DFT results

porous OSG (SiCOH) network of composition Si27C18O45H54 with three Si atoms for every two methyl groups, reaction Si-O + NH3 → Si-NH2 + H-O of one molecule with one Si-O bond, at one 1.63 Å bond picked for a low product, with the attacked Si bonded to 3 O and 1 C, and the leaving O to 2 Si at an angle of 138° to the bond, at the transition state
functional: r2SCAN+rVV10
remark: the glass is a bond-switching model
imaginary frequency ν‡ with the rest of the glass network frozen: 38 cm-1
Si–O distance (attacked atom to leaving atom): 2.28 Å
distance from the molecule-derived N to the attacked Si site: 1.87 Å
distance d(N–H) between the molecule's N and the H being transferred: 1.07 Å
leaving O–transferred H separation: 1.58 Å

Si2N2O in the amorphous state, reaction Si-O + H2 → Si-H + H-O of one molecule with one Si-O bond, at one 1.68 Å bond picked for a low product, with the attacked Si bonded to 3 O and 1 N, and the leaving O to 2 Si at an angle of 89° to the bond, at the transition state
functional: r2SCAN+rVV10
remark: a learned potential made the glass
imaginary frequency ν‡ with the rest of the glass network frozen: 1113 cm-1
Si–O distance (attacked atom to leaving atom): 1.94 Å
r(Si_attacked–H_mol) for the molecule's attacking atom: 1.67 Å
internuclear distance r between the attacking and transferred H atoms of the molecule: 1.11 Å
leaving O–transferred H separation: 1.14 Å

SiBCN (amorphous, 8 at% H, model formula Si28B24N54C8H10), reaction Si-N + HF → Si-F + H-N of one molecule with one Si-N bond, at one 1.74 Å bond picked as typical, with the attacked Si bonded to 4 N, and the leaving N to 1 B and 2 Si at angles of 116° and 121° to the bond, at the transition state
functional: r2SCAN+rVV10
remark: the glass is a bond-switching model; other bonds change too; the attacked bond doesn't fully break
imaginary frequency ν‡ with the rest of the glass network frozen: 772 cm-1
Si–N distance (attacked atom to leaving atom): 1.85 Å
distance from the molecule-derived F to the attacked Si site: 2.09 Å
distance d(F–H) between the molecule's F and the H being transferred: 1.16 Å
leaving N–transferred H separation: 1.31 Å

a-SiCN:H with 39 at.% H (modeled as Si36N22C28H54), reaction Si-H + H2O → Si-OH + H2 of one molecule with one Si-H bond, at one 1.5 Å bond picked as typical, with the attacked Si bonded to 1 H, 1 N and 2 C, and the leaving H to 1 Si, at the transition state
functional: r2SCAN+rVV10
remark: the glass is a bond-switching model
imaginary frequency ν‡ with the rest of the glass network frozen: 1092 cm-1
Si–H distance (attacked atom to leaving atom): 1.77 Å
distance from the molecule-derived O to the attacked Si site: 1.95 Å
distance d(O–H) between the molecule's O and the H being transferred: 1.29 Å
distance of the transferred hydrogen atom from the leaving hydrogen atom: 0.96 Å

hydrogenated amorphous silicon carbide (SiC:H) with 42% H (modelled as Si40C44H60), reaction Si-CH3 + H2 → Si-H + CH4 of one molecule with one Si-CH3 bond, at one 1.88 Å bond picked as typical, with the attacked Si bonded to 4 C, and the leaving C to 3 H and 1 Si at angles of 109°, 112° and 113° to the bond, at the transition state
functional: r2SCAN+rVV10
remark: the glass is a bond-switching model; other bonds change too
imaginary frequency ν‡ with the rest of the glass network frozen: 1019 cm-1
Si–C distance (attacked atom to leaving atom): 2.27 Å
r(Si_attacked–H_mol) for the molecule's attacking atom: 1.69 Å
internuclear distance r between the attacking and transferred H atoms of the molecule: 1.16 Å
leaving C–transferred H separation: 1.28 Å